First-principles data

zirconium orthogermanate [Cmmm, no. 65] | rigid-ion Morse (force field) | arithmetic mean of the Voigt and Reuss shear moduli 135.2 GPa | Hill Young's modulus EH 348.5 GPa | Γ-point frequency of the computational cell's topmost phonon branch 956.4 cm^-1 | Poisson's ratio (Hill) 0.288 | longitudinal wave speed cL in a polycrystal 8.932 km s⁻¹ | transverse wave speed cT in a polycrystalline solid 4.870 km s⁻¹
Cu2AlGaO4 [P2/c], 2 + 2 superlattice | PBEsol | heat of formation -1.74 eV atom⁻¹
NbPd2Al [P63/mmc, no. 194] | r2SCAN | a-axis lattice constant 4.249 Å | unit cell dimension c 8.246 Å | volumetric mass density 8.572 g/cm³ | mean NN distance 2.606 Å | mean separation ⟨d⟩ between niobium and its 8 closest neighbors 2.794 Å
PtCu3 [Pm-3m, no. 221] | EAM (force field) | volume per atom 11.8 A^3/atom
Zr2TiSnS2Se6 [Cm, no. 8], (1+1) SL | r²SCAN+D3(BJ) | mean separation ⟨d⟩ between tin and its 6 closest neighbors 2.664 Å | mean separation ⟨d⟩ between titanium and its 6 closest neighbors 2.542 Å
Ba2CaIn2Sb4 [C2/m] | r2SCAN | DOS near EF (about ±0.4 eV) 0.204 states/eV per atom
BaPt2Cu2Au [Cccm, no. 66] | HSE06 | heat of formation -0.40 eV atom⁻¹
HfTiV4Mo2N4 [Pmm2, no. 25], (1+1) SL | LDA | DOS near EF (about ±0.4 eV) 0.659 states/eV per atom
SrCaGe2O6 [Pmma], 2 + 2 superlattice | HSE06 | mean separation ⟨d⟩ between strontium and its 12 closest neighbors 2.678 Å
Sr2SiGeO6 [P4/mmm, no. 123], (1+1) SL | LC-ωPBE | calculated band gap 8.62 eV
HfTaSi [Ima2, no. 46] | r2SCAN | heat of formation -0.68 eV atom⁻¹
V5Pd [P4/mmm, no. 123] | PBEsol | DOS near EF (about ±0.4 eV) 1.198 states/eV per atom
V2RuPt [Pmmm, no. 47], (3+3) SL | r2SCAN | volumetric mass density 11.98 g/cm³ | mean NN distance 2.648 Å | a-axis lattice constant 2.724 Å | lattice constant b 3.713 Å | unit cell dimension c 16.36 Å | mean separation ⟨d⟩ between platinum and its 12 closest neighbors 2.708 Å
AgRuRh2Co2 [Pmm2], 1 + 1 superlattice | LDA | DOS near EF (about ±0.4 eV) 1.432 states/eV per atom | spin polarisation in the vicinity of the Fermi level -14.24 % | maximum atom-resolved spin moment 1.650 μ_B
Nb3TaTiMo2 [R3m, no. 160], (1+1) SL | PET-OMat-S (machine-learned potential) | arithmetic mean of the Voigt and Reuss shear moduli 31.03 GPa | Hill Young's modulus EH 88.00 GPa | Γ-point frequency of the computational cell's topmost phonon branch 226.3 cm^-1 | Poisson's ratio (Hill) 0.418 | longitudinal wave speed cL in a polycrystal 4.789 km s⁻¹ | transverse wave speed cT in a polycrystalline solid 1.797 km s⁻¹
TaMoRhCu5 [Amm2, no. 38], (1+1) SL | HSE03 | calculated band gap 0.00 eV